Simulation summary

We ran HSE06 on monoclinic CsNaGe2F6 (Pm) and found that its computed band gap is 5.16 eV. We ran BLYP on cubic barium magnesium selenide Ba3MgSe4 (Pm-3m) and found that its computed band gap is 0.19 eV.